First-principles data

- GaSb (F-43m) with Cd on 1.56% of the Ga sites (2.7×10²⁰ cm⁻³), periodic array of neutral dopants, at the undoped r2SCAN+rVV10 lattice, no spin-orbit coupling: DFT (r2SCAN) (remark: not checked against measurements) dopant scattering strength for holes 0.22 eV from the band edge at scattering vector 0.45 Å⁻¹, as rms matrix element times cell volume 69 eV Å³
- heavily doped AlP (F-43m) with 3.12% substitution of Al by Mg ([Mg] = 7.6×10²⁰ cm⁻³), neutral dopants arranged periodically, fixed undoped r2SCAN cell, without spin-orbit interaction: DFT (r2SCAN) (remark: not checked against measurements) dopant scattering strength for holes 0.15 eV from the band edge at scattering vector 0.57 Å⁻¹, as rms matrix element times cell volume 59 eV Å³